First-principles data

Formula & Symmetry & System & Functional & Theoretical E$_{gap}$ [eV] \\
\hline
PdSiS2Te & C2/m & - & r2SCAN+rVV10 & 1.11 \\
HfTi2N & Cmmm & - & DFT (PBEsol) & 0.00 \\
tetragonal BaLaMn$_2$S$_5$ & P4/mmm, #123 & at a pressure of 8 GPa & HSE06 hybrid DFT & 0.00 \\
cubic Ir$_4$N & Pm$\bar{3}$m, #221 & - & revTPSS & 0.00 \\